Simulation summary

HSE06 ΔSCF on r2SCAN+rVV10 geometries gives a surface In atom (bonded to 5 O; 1.7 Å below the surface's top heavy atom; one of 3 alike) of bixbyite (Ia-3) In₂O₃ with a hydroxylated (111) face carrying bridging OH at an areal density of 3.4 nm⁻² a ΔE_B(In 3d5/2) relative to the substrate line of 0.56 eV.